## orthorhombic Ca5GeP2 (Pnma, no. 62)
r2SCAN results
computed minimum vertical gap between the valence and conduction bands: 0.67 eV

## monoclinic Nb2ScZnN5 (P2/m, no. 10)
r2SCAN+rVV10 results
average volume per atom: 12.6 Å³ per atom

## CsRbAg2(NO3)2F2 (P-6m2), (11-23) surface
r2SCAN results
surface energy σ: 0.25 J/m2

## Ba2CuHgO4 (P4/mmm)
r2SCAN results
current spin polarization along the optimal direction: 0.00 %
max. AM spin splitting: 0.00 eV
mean altermagnetic band splitting: 0.000 eV

## Ti3S4F (C2/m)
r2SCAN+rVV10 results
average volume per atom: 17.8 Å³ per atom

## MoCrB4 (P3m1)
r2SCAN results
remark: the magnetic order is undecided
maximum magnetic moment on an individual atom: 2.17 μ_B
μ_0M_s: 0.00 T
abs(P(EF)): 0.00 %
magnetic energy difference ΔE = E_other − EFM (lowest-energy other order): -3 meV per magnetic atom

## cubic Mn6V8CaLiK16H48 (Fm-3m, no. 225)
r2SCAN+rVV10 results
average volume per atom: 12.2 Å³ per atom

## triclinic Os3MnLi (P-1, no. 2)
r2SCAN results
E_f: 0.02 eV per atom

## orthorhombic Nb2HgSrO7 (Imma, no. 74)
HSE06 results
magnetization M: 0.00 μB/atom

## triclinic GeW2O7 (P1, no. 1)
r2SCAN+U+rVV10 results
computed minimum vertical gap between the valence and conduction bands: 1.47 eV

## AgSbTe3 (C2)
r2SCAN+rVV10 results
E_f: -0.07 eV per atom

## hexagonal MnNiLa2O6 (P-62c, no. 190)
r2SCAN+U results
average volume per atom: 12.0 Å³ per atom